According to PBEsol, a neutral Nb vacancy defect ($\mathrm{Va_{Nb}}$) (site 1 of 2) in Nb$_{3}$V$_{2}$N$_{5}$ (#187) (40-atom cell, μ$_{i}$ = μ$_{i}$(pure element)) has an energy of formation of 3.9 eV.

According to r²SCAN, a substitutional Bi impurity at the Hf site (BiHf) in orthorhombic SrHfO$_{3}$ (#62) (substituted fraction x = 1/8) has a cell length a of 5.835 Å, a b of 8.210 Å, a c of 5.793 Å, an average bond length at the dopant site (6 nearest neighbors) of 2.198 Å and a relative change in volume per atom of 1.642 %.

According to GAM, Zn$_{2}$Al$_{3}$GaSe$_{8}$ (#166) has an enthalpy of formation of -0.3 eV atom⁻¹.

According to r²SCAN, the Ag$_{2}$GaAl$_{6}$(100) surface (#12) (t$_{film}$ = 8.5 Å) has a ⟨d$_{NN}$⟩ of 2.757 Å, a film thickness t from the outermost nuclear positions of 6.835 Å and a minimum interatomic distance of 2.740 Å.

According to HSE06, the Mg$_{3}$S$_{2}$Se(100) surface (#71) (t$_{film}$ = 5.6 Å) has an ionization potential (IP) of 5.2 eV.

At the MS-B86bl level, the (010) surface of CrAs2 (Cmc21) (17.0 Å film) (remark: doubtful: it includes the strain energy of another functional's geometry) shows an E$_{surf}$ of 0.9 J m-2.

According to r²SCAN, the (101) surface of Ta2WSi2 (P4/mbm) (12.4 Å film) has a workfunction of 4.1 eV.

At the HSE06 level, CsRb$_{2}$MgBr$_{5}$ (#71) shows a calculated E$_{g}$ (direct) of 4.958 eV.

At the PBEsol+SOC level, the Rh$_{6}$NiAl$_{5}$(010) surface (#65) (t$_{film}$ = 6.3 Å) shows a net magnetization of 0.1 Bohr magnetons per atom.

According to PBEsol, the (100) surface of CoPtNi2 (I-4m2) (3.6 Å film) has an E$_{surf}$ of 2.5 J m-2.

According to GAM, CaIrB (#12) has a density of states N(E) averaged over approximately E$_{F}$ ± 0.4 eV of 0.285 states/eV per atom.

At the PBEsol level, the CuZnAs(110) surface (#216) (t$_{film}$ = 10.1 Å) shows a density of states N(E) averaged over approximately E$_{F}$ ± 0.2 eV of 0.261 states/eV per atom.

At the r²SCAN level, the (010) surface of Ga2BP3 (Cm) (16.3 Å film) shows an EA of 4.9 eV.

At the HSE06 level, the Fe$_{6}$Ge$_{2}$P(10-10) surface (#189) (t$_{film}$ = 5.5 Å) shows a workfunction of 4.5 eV.

According to r²SCAN, a neutral Cu interstitial in Ba3SiO (Pnma) (40-atom cell) (remark: doubtful) has a M$_{tot}$ per cell of 0.000 μ_B and a highest spin moment of any atom of 0.000 μ_B.

At the r²SCAN level, a substitutional Ti impurity at the Sc site (TiSc) in ScRhZn$_{4}$ (#216) (substituted fraction x = 1/4) shows a M$_{tot}$ per cell of 1 μ_B and a highest spin moment of any atom of 1.011 μ_B.

At the r²SCAN level, Sb substituting for Pb (next to 6 S) in MgPb3S2Se2 (R3m) (1 in 12) shows a substitution energy E$_{sub}$ of 1.9 eV.

At the EAM (force field) level, Co$_{2}$PdNi (#119) shows a mean atomic volume of 12 Å³ per atom.

According to LDA, Ga$_{4}$AlP$_{2}$As$_{3}$ (#1) has a calculated largest E$_{g}$ near the Fermi energy of 1.058 eV and a calculated electronic gap between occupied and empty levels of 1.058 eV.

At the HSE06 level, Pd substituting for Co in CoSn2 (I4/mcm) (1 in 8) (remark: doubtful: it includes the strain energy of another functional's geometry) shows a substitution energy E$_{sub}$ of -1.6 eV.

According to PET-OMat-S (machine-learned potential), a neutral Cu vacancy defect (VCu) in MgCu$_{2}$Zn$_{4}$ (#139) (28-atom cell, μ$_{i}$ = μ$_{i}$(pure element)) has an energy of formation of 1.0 eV.

According to PBEsol, the Ca$_{2}$ZnNAs(010) surface (#11) (t$_{film}$ = 5.7 Å) has an EA of 2.9 eV.

According to HSE06, the SrIn$_{2}$SnO$_{6}$(11-20) surface (#148) (t$_{film}$ = 8.3 Å) has an EA of 4.0 eV.

At the HSE06 level, the V$_{2}$CoPd(110) surface (#123) (t$_{film}$ = 7.4 Å) shows a density of states N(E) averaged over approximately E$_{F}$ ± 0.2 eV of 0.632 states/eV per atom.